Computed values

CaO48P12SrZr8 in #2 was studied in r2SCAN, where its mean Bader charge (Sr) equals 1.73 e, its mean Bader charge (Ca) equals 1.72 e, its mean Bader charge (Zr) equals 2.82 e, its mean Bader charge (P) equals 3.91 e and its mean Bader charge (O) equals -1.52 e.
Se6TaV2 in #12 was studied in r²SCAN+rVV10, where its mean Bader charge (Ta) equals 1.85 e, its mean Bader charge (V) equals 1.39 e and its mean Bader charge (Se) equals -0.77 e.
Within r²SCAN+rVV10, Ca2TeAt2 in P-3m1 is found to have a mean Bader charge (Ca) of 1.48 e, a mean Bader charge (Te) of -1.49 e and a mean Bader charge (At) of -0.74 e.
Within r²SCAN+rVV10, IrPt2Te6 in #162 is found to have a mean Bader charge (Pt) of -0.46 e, a mean Bader charge (Ir) of -0.39 e and a mean Bader charge (Te) of 0.22 e.
C15 Cr2Ti was studied in r2SCAN, where its mean Bader charge (Ti) equals 1.28 e and its mean Bader charge (Cr) equals -0.64 e.
AuLa6S5 in #12 was studied in r²SCAN+rVV10, where its mean Bader charge (La) equals 1.58 e, its mean Bader charge (Au) equals -1.77 e and its mean Bader charge (S) equals -1.55 e.
Within r2SCAN, CoRu3 in P-6m2 is found to have a mean Bader charge (Co) of 0.16 e and a mean Bader charge (Ru) of -0.05 e.
AsCaIr in #63 was studied in r2SCAN, where its mean Bader charge (Ca) equals 1.37 e, its mean Bader charge (Ir) equals -0.70 e and its mean Bader charge (As) equals -0.67 e.
Ag2In3PtY3 in #189 was studied in r2SCAN, where its mean Bader charge (Y) equals 1.68 e, its mean Bader charge (Pt) equals -1.64 e, its mean Bader charge (Ag) equals -1.42 e and its mean Bader charge (In) equals -0.19 e.
AuS2Sc6Se3 in #12 was studied in r2SCAN, where its mean Bader charge (Au) equals -2.12 e, its mean Bader charge (Sc) equals 1.63 e, its mean Bader charge (Se) equals -1.48 e and its mean Bader charge (S) equals -1.61 e.
Within r2SCAN, Co3Zr in #166 is found to have a mean Bader charge (Zr) of 1.51 e and a mean Bader charge (Co) of -0.50 e.
Within r2SCAN, Fe2CoNi8 in C2/m is found to have a mean Bader charge (Fe) of 0.47 e, a mean Bader charge (Co) of 0.06 e and a mean Bader charge (Ni) of -0.13 e.
Within r2SCAN, BaMg2CoH8 in P-3m1 is found to have a mean Bader charge (Ba) of 1.41 e, a mean Bader charge (Mg) of 1.68 e, a mean Bader charge (Co) of 0.03 e and a mean Bader charge (H) of -0.60 e.
LaMnSi in #129 was studied in r2SCAN, where its mean Bader charge (La) equals 1.15 e, its mean Bader charge (Mn) equals 0.36 e and its mean Bader charge (Si) equals -1.51 e.
Within r2SCAN, Ag2SrZn in #63 is found to have a mean Bader charge (Sr) of 1.41 e, a mean Bader charge (Ag) of -0.65 e and a mean Bader charge (Zn) of -0.11 e.
C3H11MnNO8P2 in #2 was studied in r²SCAN+U+rVV10, where its mean Bader charge (N) equals -1.14 e, its mean Bader charge (H) equals 0.39 e, its mean Bader charge (Mn) equals 1.61 e, its mean Bader charge (C) equals -0.12 e, its mean Bader charge (P) equals 3.63 e and its mean Bader charge (O) equals -1.46 e.
Te8V5 in #164 was studied in r²SCAN+rVV10, where its mean Bader charge (V) equals 1.14 e and its mean Bader charge (Te) equals -0.71 e.
Within r2SCAN, As4HfNi4TiZr in #6 is found to have a mean Bader charge (Hf) of 1.71 e, a mean Bader charge (Zr) of 1.62 e, a mean Bader charge (Ti) of 1.40 e, a mean Bader charge (Ni) of -0.20 e and a mean Bader charge (As) of -0.98 e.
cubic CdO6Sr2W was studied in r2SCAN, where its mean Bader charge (Sr) equals 1.68 e, its mean Bader charge (Cd) equals 1.36 e, its mean Bader charge (W) equals 3.15 e and its mean Bader charge (O) equals -1.31 e.
Within r2SCAN, SrCaZr2O6 in Cmmm is found to have a mean Bader charge (Sr) of 1.62 e, a mean Bader charge (Ca) of 1.64 e, a mean Bader charge (Zr) of 2.65 e and a mean Bader charge (O) of -1.43 e.
Within r2SCAN, LaRhBi in P-62m is found to have a mean Bader charge (La) of 1.43 e, a mean Bader charge (Rh) of -1.04 e and a mean Bader charge (Bi) of -0.39 e.
Within r2SCAN, Cd2NdPd in #63 is found to have a mean Bader charge (Nd) of 1.48 e, a mean Bader charge (Pd) of -1.01 e and a mean Bader charge (Cd) of -0.24 e.
Within r²SCAN+rVV10, La3MnSe6 in Cmc21 is found to have a mean Bader charge (La) of 1.86 e, a mean Bader charge (Mn) of 1.12 e and a mean Bader charge (Se) of -1.12 e.
Within r²SCAN+U, O2V in #2 is found to have a mean Bader charge (V) of 2.16 e and a mean Bader charge (O) of -1.08 e.
Within r2SCAN, AgBaIn2Ir in #123 is found to have a mean Bader charge (Ba) of 1.29 e, a mean Bader charge (Ir) of -1.22 e, a mean Bader charge (Ag) of -0.36 e and a mean Bader charge (In) of 0.14 e.
CoBr2·2H2O in #12 was studied in r²SCAN+U+rVV10, where its mean Bader charge (Co) equals 1.30 e, its mean Bader charge (O) equals -1.24 e, its mean Bader charge (H) equals 0.62 e and its mean Bader charge (Br) equals -0.64 e.
Within r2SCAN, AlLa4Zn2 in #166 is found to have a mean Bader charge (La) of 0.92 e, a mean Bader charge (Zn) of -1.33 e and a mean Bader charge (Al) of -1.03 e.
Within r2SCAN, Ga3MnSr in #119 is found to have a mean Bader charge (Sr) of 1.36 e, a mean Bader charge (Mn) of 0.37 e and a mean Bader charge (Ga) of -0.57 e.
Within r2SCAN, Ag2MgS4Si in #82 is found to have a mean Bader charge (Ag) of 0.44 e, a mean Bader charge (Mg) of 1.68 e, a mean Bader charge (Si) of 2.69 e and a mean Bader charge (S) of -1.31 e.
Within r²SCAN+rVV10, S in P212121 is found to have a mean Bader charge (S) of 0.00 e.
Cl6HgLaRb in #163 was studied in r²SCAN+rVV10, where its mean Bader charge (Rb) equals 0.88 e, its mean Bader charge (La) equals 2.13 e, its mean Bader charge (Hg) equals 0.97 e and its mean Bader charge (Cl) equals -0.66 e.
CaMgPt2Sc in #119 was studied in r2SCAN, where its mean Bader charge (Ca) equals 1.44 e, its mean Bader charge (Sc) equals 1.53 e, its mean Bader charge (Mg) equals 1.51 e and its mean Bader charge (Pt) equals -2.24 e.